rev-vdW-DF2 gives ordered Sn0.5Ge0.5S (R3m, No. 160) a K0 of 42 GPa. SevenNet-0 (machine-learned potential) predicts that ordered Hf0.5Ti0.5MoSi2 (Pmm2, No. 25) (remark: doubtful: it relaxed to a cell whose proportions differ from the given one's by over 8%) has a cell volume per atom of 16.3 Å³ per atom. SevenNet-l3i5+D3(BJ) (machine-learned potential) gives iodine trifluoride (IF3) (Cmc2_1, No. 36) a cell volume per atom of 16.3 Å³ per atom. DFT-PBEsol gives Ge2Si4W3 (I4/mmm, No. 139) (+0.75% equibiaxial strain in (001)) an a-axis length of 3.263 Å, a c-axis lattice parameter of 23.76 Å, a ρ of 10.62 g cm⁻³, an average nearest-neighbor distance of 2.604 Å, a minimum first-shell distance around Ge of 2.665 Å and a maximum distance from Ge to its first-shell neighbors of 2.690 Å.